DFT-r2SCAN gives the (111) surface of CaLaGe2 in No. 38 a surface energy of 0.7 J/m2.
r2SCAN+rVV10 gives the (11-23) surface of In3GaO6 in No. 148 a surface energy of 1.5 J/m2.